formula, space group, case, functional, remark, ⁷⁵As nuclear quadrupole coupling constant [MHz]
zinc-blende GaAs, F4̄3m, "As_Ga-Ga_As associate, charge +1, spin 1/2, about Cs symmetry, nucleus: As with 4 Ga at 2.45 to 2.46 Å, 3.97 Å from the atom with the most spin, mean of 2 alike", PBEsol on HSE06 geometries, "probably depends on the cell's size; sensitive to the k-mesh; rough, as it's sensitive to the k-mesh", -15.0